First-principles data

With rev-vdW-DF2//r²SCAN+rVV10, we obtain for the etch step (*O)SiF3 + Cl(g) → *O• + SiClF3(g) (Cl• breaking the last Si-O back bond, from the Si side; once the site has reacted with 2 HF) on SiO2(101) (α-cristobalite) with 4.9 F nm⁻² (1.63 nm² surface cell) (remark: r2SCAN+rVV10 missed its lab check on barriers; semilocal DFT tends to lower or remove radicals' barriers; without the halogen atom's spin-orbit coupling) an energy of the transition state relative to the isolated reactants of 0.93 eV.